We ran GGA-PBEsol on a (100)-oriented slab of titanium monosilicide (about 11 Å thick, with hafnium in place of the outermost titanium) (remark: doubtful) and found that its mean density of states in a window of roughly ±0.2 eV centred on E<sub>F</sub> is 0.569 states/eV per atom.
We ran GGA-PBE on the (001) surface of TaW<sub>2</sub> (Fmmm) (20.4 Å slab) and found that its mean density of states in a window of roughly ±0.2 eV centred on E<sub>F</sub> is 0.563 states/eV per atom.
When a 2D sheet of S<sub>3</sub>Se<sub>3</sub>Sn<sub>2</sub>Ta (Cm) (1-layer-thick film) is calculated with LDA, the mean density of states in a window of roughly ±0.2 eV centred on E<sub>F</sub> is 0.198 states/eV per atom.
We ran r²SCAN on the (110) surface of B2 MoW (Pm-3m) (4.4 Å slab) and found that its mean density of states in a window of roughly ±0.2 eV centred on E<sub>F</sub> is 0.966 states/eV per atom.